Calculated properties

DFT-HSE06 run on AlOF (space group Pmmn) finished: theoretical layer band gap = 7.70 eV
DFT-r2SCAN run on C40 TaGe2 (space group P6422), (0001) surface, ending in TaGe2 over TaGe2 finished: tensile surface stress averaged over directions = 3.2 N/m
r²SCAN with HSE06 band edges run on KBOF2 (space group P21/c), Ba on K's site, site 4e at 0.35 0.72 0.85 (remark: further charges may be stable) finished: zero phonon line (hole capture at charge 0) = 6.61 eV, relaxation energy (hole capture at charge 0) = 1.09 eV, mean phonon energy (hole capture at charge 0) = 67 meV, classical barrier to nonradiative capture (hole capture at charge 0) = 7.02 eV, emission peak if radiative (hole capture at charge 0) = 5.52 eV, emission width at 300 K (hole capture at charge 0) = 0.68 eV
DFT-r2SCAN run on Ba2Ag2CoO2Se2 (0 0 1) surface (space group No. 139), terminated by a half layer of Ag, with Se beneath, from the bulk band edges finished: ionization potential = 5.23 eV
DFT-HSE06 run on KNaGdNbO5 (1 0 0) surface (space group No. 129), terminated by 2 O, with KNaGdNbO beneath, from the bulk band edges finished: ionization potential = 4.70 eV
r²SCAN+rVV10 run on C5H10ErNO8 (1 0 1) surface (space group No. 4), terminated by O (out of NO2), with 2 O (out of C2H5O2), a half layer of H, C, C2H5 (out of C2H5O2), NO (out of NO2) and 2 O beneath, from the bulk band edges (remark: 4f levels left out) finished: electron affinity = 2.73 eV
DFT-HSE06 run on zinc-blende SiC, carbon-phosphorus pair (C_Si–P_Si) (remark: shallow levels aren't counted) finished: only stable charge = 1 e
DFT-r2SCAN run on C15 SrPt2 (1 0 0) surface, terminated by a half layer of Pt, with Sr beneath finished: surface energy = 1.22 J/m²
DFT-r2SCAN run on zinc-blende ZnS, chlorine-vacancy pair (Cl_S–V_S) finished: transition level above valence band (+3/+1) = 0.64 eV
r²SCAN+rVV10 run on Bi3S4 (0 0 1) surface (space group No. 12), terminated by a half layer of S, with a half layer of Bi, a half layer of S and Bi beneath finished: tensile surface stress averaged over directions = 0.5 N/m
DFT-HSE06 run on SrAl2O4 (space group No. 4), fluorine substituting for oxygen, Wyckoff site 2a, x = 0.1, y = 0.51, z = 0.73 finished: transition level above valence band (+1/-1) = 5.29 eV, transition level below conduction band (+1/-1) = 0.66 eV
r²SCAN on a learned potential's paths run on Sr3La(CN2)2F5 (space group Cm), Sr migration by the interstitial mechanism, charge: 2, path: the easiest finished: migration barrier = 1.00 eV